Calculated properties

monoclinic indium gallium aluminum nitride (In₃GaAl₂N₆) in Cm, uniaxial [100] strain of -3%, laterally clamped by PET-OMat-S (machine-learned potential) → energy relative to the unstrained cell 9.599 meV/atom, uniaxial stress, positive in tension -7.702 GPa
W2SeTe3 in P3m1, -1.6% biaxial strain in the (0001) plane by rev-vdW-DF2 (remark: doubtful) → energy relative to the unstrained cell 7.305 meV/atom
tetragonal cesium silver scandium chloride (Cs₂AgScCl₆) in P4/mmm, +1.5% (001) biaxial strain by DFT-LDA → energy relative to the unstrained cell 3.021 meV/atom, mean in-plane stress, positive in tension 1.216 GPa
coesite (silicon(IV) oxide), ε_biax = -4.5% in the (001) plane, all other strains zero by non-SCC DFTB (tight binding) → energy relative to the unstrained cell 32.10 meV/atom, mean in-plane stress, positive in tension -11.63 GPa
trigonal Ge₂BiGaTe₅ in P3m1, -3% (0001) biaxial strain by DFT-LDA → energy relative to the unstrained cell 12.57 meV/atom, mean in-plane stress, positive in tension -2.527 GPa
B20 CoSi in P213, -3% biaxial strain in the (001) plane, other dimensions held by PET-MAD-S 1.6 (machine-learned potential) → energy relative to the unstrained cell 33.08 meV/atom, mean in-plane stress, positive in tension -18.37 GPa
tetragonal barium titanium tin oxide (Ba₂TiSnO₆) in P4/mmm, ε_biax = +1% in the (001) plane, all other strains zero by rigid-ion Morse (force field) → energy relative to the unstrained cell 2.877 meV/atom, mean in-plane stress, positive in tension 3.340 GPa
rhombohedral ordered In₀.₅Ga₀.₅P₀.₅As₀.₅ in R3m, uniaxial strain ∥ [112̄0]: -0.75% by GGA-PBE → energy relative to the unstrained cell 0.425 meV/atom, uniaxial stress, positive in tension -0.693 GPa
Zn2GeSiN4 in Pc, +2.4% uniaxial strain along [001] by GGA-PBEsol → energy relative to the unstrained cell 5.413 meV/atom, uniaxial stress, positive in tension 6.853 GPa
Nb2CAs MAX phase in P63/mmc, +1.2% biaxial strain in the (0001) plane by PET-OMat-S (machine-learned potential) → energy relative to the unstrained cell 4.515 meV/atom, mean in-plane stress, positive in tension 4.161 GPa
rhombohedral aluminum gallium oxide (AlGaO₃) in R3c, +2% (112̄0) biaxial strain by PBE+D3 → energy relative to the unstrained cell 9.196 meV/atom, mean in-plane stress, positive in tension 7.572 GPa
rhombohedral ordered Sc₀.₆Al₀.₄N in R3̄m, +2.4% (0001) biaxial strain by PET-OMat-S+D3(BJ) (machine-learned potential) → energy relative to the unstrained cell 18.21 meV/atom, mean in-plane stress, positive in tension 11.60 GPa
orthorhombic platinum nickel silicide (PtNiSi₂) in Pmc2₁, +1.5% (100) biaxial strain by SevenNet-l3i5 (machine-learned potential) → energy relative to the unstrained cell 3.412 meV/atom, mean in-plane stress, positive in tension 2.618 GPa
orthorhombic intermetallic Ta₄NiAl₁₁ in C222, -1% (001) biaxial strain by EAM (force field) (remark: doubtful: it relaxed to a cell whose proportions differ from the given one's by over 8%) → energy relative to the unstrained cell 1.841 meV/atom, mean in-plane stress, positive in tension -1.703 GPa
OsFe3B4 in Pm, +1% biaxial strain in the (001) plane by PET-OMat-S (machine-learned potential) → energy relative to the unstrained cell 1.802 meV/atom, mean in-plane stress, positive in tension 3.356 GPa
ZrSnS₂Se₂, freestanding sheet, biaxially strained in plane by -1% by GGA-PBE → energy relative to the unstrained cell 2.072 meV/atom, mean in-plane stress, positive in tension -0.739 N/m
rutile SnO2 in P42/mnm, +1.5% uniaxial strain along [100] by rigid-ion Morse (force field) → energy relative to the unstrained cell 1.513 meV/atom, uniaxial stress, positive in tension 2.739 GPa
t-tellurium, uniaxial strain ∥ [11̄00]: +0.5% by r2SCAN+D4 → energy relative to the unstrained cell 0.020 meV/atom, uniaxial stress, positive in tension 0.082 GPa
MgZnO2 in P3m1, -1.5% uniaxial strain along [0001] by rigid-ion Morse (force field) → energy relative to the unstrained cell 0.505 meV/atom, uniaxial stress, positive in tension -0.861 GPa
Sc2GaAl3N6 in Cm, +2% uniaxial strain along [001], other dimensions held by SevenNet-l3i5 (machine-learned potential) → energy relative to the unstrained cell 3.889 meV/atom, uniaxial stress, positive in tension 5.110 GPa
hexagonal zirconium monosilicide in P6₃/mmc, +1.6% (0001) biaxial strain by GGA-PBEsol → energy relative to the unstrained cell 4.226 meV/atom, mean in-plane stress, positive in tension 2.195 GPa
InTe in I4/mcm, +3% biaxial strain in the (001) plane by r2SCAN meta-GGA → energy relative to the unstrained cell 7.372 meV/atom, mean in-plane stress, positive in tension 1.114 GPa
orthorhombic intermetallic IrCu₂Al₃ in Cmmm, +1.2% (001) biaxial strain by PET-OMAD-S (machine-learned potential) → energy relative to the unstrained cell 1.765 meV/atom, mean in-plane stress, positive in tension 1.773 GPa
trigonal ordered ZnS₀.₆₂₅Se₀.₃₇₅ in P3m1, uniaxial strain ∥ [11̄00]: +1% by Stillinger-Weber (force field) → energy relative to the unstrained cell 0.543 meV/atom, uniaxial stress, positive in tension 0.850 GPa
monoclinic ordered Mg₀.₂₅Cd₀.₂₅Zn₀.₅O in Pm, uniaxial strain ∥ [010]: +3.6% by PET-OMAD-S (machine-learned potential) → energy relative to the unstrained cell 4.552 meV/atom, uniaxial stress, positive in tension 3.175 GPa
orthorhombic intermetallic Ag₆GaBi in Pmm2, -1.5% (001) biaxial strain by GGA-PBEsol (remark: doubtful) → energy relative to the unstrained cell 3.012 meV/atom
orthorhombic ordered W₀.₅Mo₀.₅O₃ in Pmm2, -4.5% (001) biaxial strain by DFT-LDA → energy relative to the unstrained cell 78.16 meV/atom, mean in-plane stress, positive in tension -18.41 GPa
orthorhombic ordered Sn₀.₂₅Ge₀.₅Si₀.₂₅O₂ in Cmmm, uniaxial [100] strain of -1.5%, laterally clamped by rigid-ion Morse (force field) → energy relative to the unstrained cell 3.572 meV/atom, uniaxial stress, positive in tension -8.016 GPa
In2Ga2SeTe3 in Fmm2, -2.25% biaxial strain in the (001) plane, other dimensions held by GGA-PBE → energy relative to the unstrained cell 5.967 meV/atom, mean in-plane stress, positive in tension -1.490 GPa
rhombohedral intermetallic Fe₂Ni₅ in R3̄m, +0.75% (112̄0) biaxial strain by EAM (force field) → energy relative to the unstrained cell 1.432 meV/atom, mean in-plane stress, positive in tension 2.750 GPa
VMoSeTe3, sheet, +1.2% biaxial strain in its plane by CHGNet 0.3.0 (machine-learned potential) → energy relative to the unstrained cell 1.661 meV/atom, mean in-plane stress, positive in tension 0.546 N/m
orthorhombic ordered Ga₀.₄Al₀.₆Sb in Imm2, -1.5% (100) biaxial strain by PET-OMAD-S+D3(BJ) (machine-learned potential) → energy relative to the unstrained cell 4.327 meV/atom, mean in-plane stress, positive in tension -1.635 GPa